Simulation summary

Within scalar-relativistic LDA, a two-atom system of uncharged Nb and Au in free space (lowest electronic state found, head-on collision, vs. center-of-mass energy) (remark: not checked against measurements) is found to have a distance of closest approach at 1 eV of 1.871 Å, a distance of closest approach at 3 eV of 1.801 Å, a distance of closest approach at 10 eV of 1.648 Å, a distance of closest approach at 30 eV of 1.447 Å, a distance of closest approach at 100 eV of 1.194 Å and a distance of closest approach at 300 eV of 0.964 Å. Within scalar-relativistic PBE0, a two-atom system of uncharged O and Fe in free space (lowest-lying state found, unrestricted orbitals) (remark: unlike r2SCAN's) is found to have a N↑ − N↓ at 0.45 Å separation of 0.00 and a N↑ − N↓ at 0.8 Å separation of 0.00. dissociative electron attachment to gas-phase WOCl yielding O⁻ and WCl was studied in CCSD(T)//ωB97X-D3(BJ) (remark: not checked against measurements; some of this molecule's thresholds have a large triples correction), where its thermodynamic threshold (T = 0 K) equals 6.23 eV. an O vacancy with added NH near the interface of amorphous HfO2 on amorphous In3GaZn2O8 (0.5 Å into the amorphous In3GaZn2O8 from interface 1) was studied in HISS (remark: one site in one model; the passivant doesn't stay bonded at the defect; includes a wider rearrangement of the stack; the same calculation in HSE06 missed its lab check), where its trap energy ET − EV for the +4/0 transition, with respect to the a-In3GaZn2O8 valence band equals 1.48 eV. 1,3-CHD/Ru(10-15) (chd: 1,3-cyclohexadiene) was studied in rev-vdW-DF2, where its ΔE_ZPE,ads equals -0.02 eV, its net adsorbate charge (Bader partitioning of the electron density) equals -0.26 e, its work-function difference between the surface with and without the adsorbate, one adsorbate per 1.35 nm² equals -0.50 eV and its highest harmonic vibrational frequency of the adsorbate equals 3063 cm^-1. Within r2SCAN meta-GGA, an O atom (bonded to 1 In and 2 Zn; to 1 In, 1 Ga and 2 Zn without the defect; 2.59 Å from the defect) at an O vacancy holding one H (charge +1; as H on metal; the missing O was bonded to 2 In, 1 Ga and 1 Zn; nearest metals Ga at 1.8 Å, Zn at 2.2 Å, In at 2.6 Å, In at 2.8 Å and Ga at 3.3 Å) in amorphous InGaZnO4 quenched at 270 K/ps (remark: such values missed their lab check; a learned potential made the glass) is found to have a NQCC C_Q for ¹⁷O of 4.32 MHz and an EFG asymmetry parameter η of 0.78. the gas-phase dissociative electron attachment e⁻ + Ta(NtBu)Cl → TaCl + NtBu⁻ was studied in r2SCAN-D4//ωB97X-D3(BJ) (remark: not checked against measurements; includes a large, rough spin-orbit shift; a ground state's spin is unsure), where its thermodynamic threshold (T = 0 K) equals 5.81 eV. Within optB88-vdW//rev-vdW-DF2, surface-bound SiBr2I2 on silicon-terminated tetragonal WSi2(112) (remark: the same calculation in rev-vdW-DF2 missed its lab check; an adsorbate has partly split; a pose with a barely broken bond is lower; some starts fell apart, so it may be short-lived) is found to have an adsorption energy E_ads (negative = bound) of -1.36 eV and a ΔEf [HBr(g)/SiH4(g)/HI(g)/H2(g) reference] of -4.26 eV. tetragonal Ta3Be2 (space group P4/mbm, tetragonal) ((111) single crystal, in-plane transport perpendicular to [10-1], fully diffuse surface scattering (p = 0)) was studied in r2SCAN + a Boltzmann size-effect model (remark: not checked against measurements; its bulk resistivity comes from a calculation that missed its lab check; the phonons aren't converged), where its ρ_film (5 nm, 295 K) equals 47.7 μΩ·cm, its ρ_film (10 nm, 295 K) equals 41.6 μΩ·cm and its ρ_film (20 nm, 295 K) equals 38.7 μΩ·cm. Ti solute atom at an Si lattice site, coherent TB on (111), in cubic silicon (space group Fd-3m, cubic) (net charge 0 e) was studied in HSE06 on r2SCAN geometries (VASP) (remark: not checked against measurements), where its ΔE_seg (site adjacent to the fault plane, nearest position, negative = segregation favored) equals -0.027 eV and its ΔE_seg (most favorable site near the fault, negative = segregation favored) equals -0.035 eV. Within r2SCAN meta-GGA, Al at the Σ9 (221)[1-10] symmetric tilt grain boundary in fcc Rh (substituting for Rh, 4.62 solute atoms per nm²) is found to have a nearest-neighbor Al-Rh distance (shortest) of 2.64 Å, a minimum Al–Al separation of 2.69 Å, a Q_Bader of solute Al of 2.09 e and an extra boundary-normal displacement of the grains compared with the clean boundary (positive = expansion) of -0.01 Å. the iridium (111) surface with adsorbed HCOO (surface cell area 1.03 nm²) was studied in rev-vdW-DF2, where its adlayer energy of formation normalized per adsorbate, 8.7 adsorbates per nm², reference gases H2O, CH4 and H2 equals 1.36 eV and its adlayer energy of formation normalized per adsorbate, 9.7 adsorbates per nm², reference gases H2O, CH4 and H2 equals 1.64 eV.